Simulation summary

## low-density amorphous InGaZnO4 (5.24 g/cm³), Ga atom (bonded to 4 O; 3.69 Å from the defect) at an O vacancy (charge +2; the missing O was bonded to 2 Ga and 2 Zn; nearest metals Zn at 1.8 Å, Zn at 2.5 Å, Ga at 2.5 Å, Ga at 2.6 Å and Zn at 3.5 Å)
HSE06 on r2SCAN geometries results
remark: such values missed their lab check; a learned potential made the glass; includes a lasting rearrangement of the glass; the sign means little, as η is near 1
⁷¹Ga quadrupolar coupling constant C_Q: 15.4 MHz